{"formula": "a-InGaZnO₄", "case": "O atom (of a hydroxyl; neighbours Zn at 1.95 Å (which has 4 O), In at 2.11 Å (6 O), In at 2.41 Å (6 O); H at 0.979 Å; 0.98 Å from the defect) at interstitial H (charge +1; as a hydroxyl; nearest metals Zn at 2.3 Å, Zn at 2.5 Å, In at 2.5 Å, In at 2.6 Å and In at 2.8 Å)", "xc": "r²SCAN ΔSCF", "remark": "a learned potential made the glass; without the cell's charged background, about 0.2 eV higher per unit of positive charge", "core-level O 1s binding-energy shift (relative to its element's mean in the defect-free film) [eV]": 1.07}
{"formula": "α-cristobalite SiO₂(101) surface with 4.9 single silanol groups per nm²", "case": "gain peak (mostly the antisymmetric deformation of CH3 bonded to C) in the infrared difference spectrum (after less before, reacting groups only, field normal to the surface, 20 cm-1 line width) of the step O-H* + Si(nPr)(OMe)3 → O-Si(nPr)(OMe)2* + MeOH, cell area 1.6 nm²", "xc": "r²SCAN+rVV10", "remark": "not checked against measurements; the product may have lower forms", "infrared intensity gained (per cell, as that of one line of the same height) [km/mol]": 16}
{"formula": "the reaction SiBr2CH3* → CH3* + SiBr2* on Si/Ti-terminated C54-TiSi2(131) (axes a < b < c)", "xc": "harmonic transition-state theory on optB88-vdW//rev-vdW-DF2", "remark": "the same calculation in rev-vdW-DF2 missed its lab check on barriers; only an estimate, as no saddle converged; a reactant or product has no intact minimum", "log10 of the forward rate constant in s⁻¹ (200 °C)": -1.8, "log10 of the forward rate constant in s⁻¹ (300 °C)": 0.9, "log10 of the forward rate constant in s⁻¹ (400 °C)": 2.7}
{"formula": "bare a-HfO₂", "case": "ligand transfer O* + TiF4 → O-TiF3* + F*, which hands F to a top Hf atom (originally bonded to 5 O), 1.19 nm² surface cell", "xc": "r²SCAN+rVV10", "remark": "not checked against measurements; a higher saddle may lie on the way; one patch of a glass that a learned potential made", "transition-state energy (relative to the separated reactants) [eV]": -2.40, "reverse barrier [eV]": 0.03}